Simulation summary

orthorhombic YSrF₅ (space group Immm, no. 71) by PET-MAD-S 1.6 (machine-learned potential) (remark: without LO-TO splitting) → ω_max(Γ) 505 1/cm